Computed values

Task: estimate the rev-vdW-DF2 result for the loss of one O atom from adsorbed CCCHC(O)CO to the Rh(100) surface, leaving CCCHC(C)O* and O*.
Answer: C-O bond length in the transition state (breaking bond) 2.04 Å, magnitude of the imaginary frequency at the transition state in the rigid-slab approximation 374 cm^-1, net adsorbate charge at the transition state from Bader analysis -1.35 e and ZPE correction to the forward barrier -0.05 eV

Task: estimate the rev-vdW-DF2 result for the decomposition of chemisorbed or physisorbed CH2C(O)CHC(CH)O to surface-bound CH2CCHC(CH)O and O on Al/Ru-terminated RuAl(110).
Answer: C-O bond length in the transition state (breaking bond) 1.91 Å, magnitude of the imaginary frequency at the transition state in the rigid-slab approximation 422 cm^-1, net adsorbate charge at the transition state from Bader analysis -2.44 e and ZPE correction to the forward barrier -0.09 eV

Q: What does rev-vdW-DF2 give for the loss of one O atom from adsorbed CO2 to the Ir(100) surface, leaving CO* and O*?
A: The C-O bond length in the transition state (breaking bond) is 1.71 Å, the magnitude of the imaginary frequency at the transition state in the rigid-slab approximation is 366 cm^-1, the net adsorbate charge at the transition state from Bader analysis is -0.79 e and the ZPE correction to the forward barrier is -0.05 eV.